Crystal	Symmetry	Case	Functional	Lowest ω_opt(Γ) (< 0 if imaginary) [cm^-1]
Cs3RbCu2P2	Pm	-3.6% biaxial strain in the (100) plane, other dimensions held	DFT-PBEsol	47.15